Q: What does r2SCAN+D3(BJ) give for WNb2ReS8 (Pmm2)?
A: The density of states within about 0.4 eV of the Fermi level is 0.251 states/eV per atom.

Q: What does rSCAN give for W2MoReS8 (P-6m2)?
A: The density of states within about 0.4 eV of the Fermi level is 0.291 states/eV per atom.

Q: What does DFT (PBE) give for TiVC2 (Fd-3m)?
A: The density of states within about 0.4 eV of the Fermi level is 0.409 states/eV per atom and the energy relative to the R-3m order is -0.096 meV/atom.

Task: estimate the PW91 result for Heusler MnNi2Si (remark: doubtful: the average over energy may be far from the value at the Fermi level itself, and can even change the other way).
Answer: density of states within about 0.4 eV of the Fermi level 0.650 states/eV per atom

Q: What does DFT (PBEsol) give for CsKAgAuCl6 (P4_2/mmc)?
A: The density of states within about 0.4 eV of the Fermi level is 0.206 states/eV per atom.

Q: What does RPBE give for niobium subcarbide (Nb2C) (Fd-3m)?
A: The density of states within about 0.4 eV of the Fermi level is 0.723 states/eV per atom.

Task: estimate the SCAN result for AuSn2 (Pbca) ((001) in-plane biaxial strain of +1.5%, no out-of-plane cell relaxation).
Answer: density of states within about 0.4 eV of the Fermi level 0.370 states/eV per atom

Task: estimate the WC result for Ir5B4 (P6_3/mmc) ((0001) plane strained biaxially by +3%).
Answer: density of states within about 0.4 eV of the Fermi level 0.407 states/eV per atom

Q: What does r2SCAN+D3(BJ)-ATM give for V2W2SSe7 (P3m1) (on the lattice of Nb2W2SSe7)?
A: The density of states within about 0.4 eV of the Fermi level is 0.151 states/eV per atom, the spin polarisation near the Fermi level is -10.10 % and the largest spin moment on one atom is 1.036 μB.

Q: What does DFT (PBEsol) give for Zr7C3N4 (C2/m) ((001) plane strained biaxially by -1.6%)?
A: The density of states within about 0.4 eV of the Fermi level is 0.264 states/eV per atom.

Task: estimate the DFT (PBE) result for LiMg2O4 (Imma) (remark: doubtful).
Answer: density of states within about 0.4 eV of the Fermi level 0.159 states/eV per atom

Task: estimate the DFT (r2SCAN) result for ZrTi4Nb3N8 (R3m) (at 10 GPa).
Answer: density of states within about 0.4 eV of the Fermi level 0.383 states/eV per atom

Q: What does optB86b-vdW give for Ti4RuNi3Si4 (Pm)?
A: The density of states within about 0.4 eV of the Fermi level is 0.708 states/eV per atom.

Q: What does DFT (PBE) give for TaSiC2 (P3m1) (+2.25% uniaxial strain along [0001])?
A: The density of states within about 0.4 eV of the Fermi level is 0.371 states/eV per atom, the energy relative to the unstrained cell is 6.084 meV/atom and the uniaxial stress, positive in tension is 6.977 GPa.

Task: estimate the RPBE result for Co5Pd3Pb2Ge2 (Pmm2) (at 4.5 GPa).
Answer: density of states within about 0.4 eV of the Fermi level 0.946 states/eV per atom, spin polarisation near the Fermi level -24.36 % and largest spin moment on one atom 1.201 μB

Q: What does optB86b-vdW give for La2NiIn5Ga5 (I-4m2) ((001) plane strained biaxially by +1.6%)?
A: The density of states within about 0.4 eV of the Fermi level is 0.390 states/eV per atom.